Computed values

| compound | symmetry | theory | result |
|---|---|---|---|
| AlGaNiO4 | Imma | r2SCAN+U | elastic tensor component C44 137 GPa; elastic tensor component C55 127 GPa; elastic tensor component C66 73.0 GPa |
| Er2Ni3Si5 | Ibam | r2SCAN | elastic tensor component C11 243 GPa; elastic tensor component C12 118 GPa; elastic tensor component C13 99.8 GPa; elastic tensor component C22 243 GPa; elastic tensor component C23 93.2 GPa; elastic tensor component C33 231 GPa |